Simulation summary

crystal; symmetry; method; formation energy from the elements [eV atom⁻¹]; experiment
InCuIrCoHf3Sb2; Pm; r2SCAN; -0.39; -
In2Ca9O12; P-1; r2SCAN; -2.89; -
thorium oxide difluoride; P-3c1; r2SCAN+rVV10; -4.41; ThOF2 (phase not stated): formation enthalpy -1663.8 kJ/mol (298 K)
Tc3FeAl8; P4/mmm; r2SCAN; -0.39; -
Ti3N; P6322; r2SCAN; -1.08; -
Zn3B4O9; Cmm2; HSE06; -2.10; -
La3Bi5O12; P1; r2SCAN+U; -2.31; -
AlTlCs2F6; Fm-3m; r2SCAN+rVV10; -3.25; -